First-principles data

Within r²SCAN, of the electrons alone, at long wavelengths, caesium antimony iodide (Cs3Sb2I9) in No. 160 is found to have a refractive index n of 2.159 and a birefringence δ of 0.031.
Within r2SCAN meta-GGA, SnNb2Ti in No. 131 is found to have an E_f of -0.2 eV atom⁻¹.
Within r²SCAN+rVV10, NbTlS3 in No. 62 is found to have an E_f of -0.9 eV atom⁻¹.
Nb2AgNaO6 in No. 26 was studied in HSE06 hybrid DFT, where its theoretical electronic band gap equals 3.3 eV.
Within r²SCANh, CsCuS2 in Cmcm is found to have a theoretical electronic band gap of 1.5 eV.
Within r²SCAN, Reuss's bound at 300 K, monoclinic AlNbO4 in C2/m is found to have a bulk modulus in the Reuss approximation at room temperature from the r2SCAN meta-GGA of 187 GPa.
Pb2Lu in No. 180 was studied in r2SCAN meta-GGA, where its D_calc equals 11.84 g/cm³, its decomposition energy ΔE_d (compound minus competing phases) equals 80 meV/atom, its cohesive energy (E_coh) equals 3.59 eV atom⁻¹ and its density of states at the Fermi energy equals 0.69 per eV per atom.
CaLiP in No. 62 was studied in r²SCAN+rVV10, where its frequency of the softest optical mode at the Brillouin-zone center equals 119 cm^-1 and its highest Γ-point phonon frequency including LO–TO splitting equals 439 cm^-1.